Computed values

We ran r²SCAN+rVV10 on rev-vdW-DF2 geometries on an ordered monolayer of the carboxylic acid C7HF5O2 (R-COOH → RCOO* + ½ H2, R = pentafluorophenyl) on pristine Ni(111) (2.75 molecules per nm², 1 per cell) (remark: not checked against measurements; uncertain by about 0.2 μB) and found that its adsorbate-induced shift in the spin moment of the FM slab is 0.5 μB per molecule.
We ran optB88-vdW on rev-vdW-DF2 geometries on an ordered monolayer of the carboxylic acid C13H10O2 (R-COOH → RCOO* + ½ H2, R = biphenyl-4-yl) on pristine Co(0001) (3.17 molecules per nm², 1 per cell) (remark: not checked against measurements; uncertain by about 0.2 μB) and found that its adsorbate-induced shift in the spin moment of the FM slab is -0.1 μB per molecule.